Within PBEsol, SnSi3 [P-4m2] is found to have a unit-cell parameter a of 4.027 Å, a cell parameter along the c axis of 5.732 Å, a D_calc of 3.626 g/cm^3, a mean NN distance of 2.433 Å, a minimum distance from Si to its nearest neighbors of 2.391 Å and a largest Si–ligand distance in the first coordination shell of 2.556 Å.

Ba2TiSnO6 [Fm-3m] was studied in PBEsol, where its calculated electronic band gap equals 2.9 eV.